First-principles data

r²SCAN predicts that Tm3Ni6Ga2 [Im-3m, #229] (remark: metallic, and in good metals electrons carry most of the heat) has an electronic thermal conductivity by Wiedemann Franz at 300 K of 9.7 W/(m K), a bulk over shear modulus of 1.87, a longitudinal sound speed of 4.52 km/s, a transverse sound speed of 2.52 km/s, a mean sound speed of 2.81 km/s, a Debye temperature of 337 K and a minimum lattice thermal conductivity of 0.87 W/(m K).
r2SCAN+U+rVV10 predicts that MnH2P3O10·2H2O [P2/c] has an electrons per atom (filled shells, Mn 3d) of 4.8, a band centre from the valence band top (filled shells, Mn 3d) of -3.59 eV, an electrons per atom (filled shells, H 1s) of 0.4, a band centre from the valence band top (filled shells, H 1s) of -7.54 eV, an electrons per atom (filled shells, P 3p) of 1.1 and a band centre from the valence band top (filled shells, P 3p) of -6.52 eV.
r2SCAN+rVV10 gives C4H10BrNO [P21/c, #14] a distance to the next valence band of 0.00 eV.
r2SCAN+rVV10 predicts that Ba3YTe4 [P2/c, #13] has a band centre from the Fermi level (filled shells, Te 5p) of -3.56 eV.
r²SCAN gives Ti3CN2 [Immm, #71] an interband ε2 (3 eV) of 7.6 and an interband ε2 (5 eV) of 10.
r2SCAN shifted to the HSE06 gap predicts that Gd3InO6 [R-3, #148] has a refractive index at 589 nm (across c) of 1.99 and a refractive index at 589 nm (along c) of 1.98.
r²SCAN gives Ti5BSb3 [P63/mcm, #193] a nearest neighbours (Ti–B) of 2.28 Å, a nearest neighbours (Ti–Ti) of 2.70 Å and a nearest neighbours (Ti–Sb) of 2.78 Å.
r2SCAN+U gives ZnCrPuO6 [P-31c, #163] an electrons per atom (filled shells, Pu 5f) of 4.7, a band centre from the valence band top (filled shells, Pu 5f) of -2.69 eV, an electrons per atom (filled shells, O 2p) of 4.7 and a band centre from the valence band top (filled shells, O 2p) of -3.38 eV.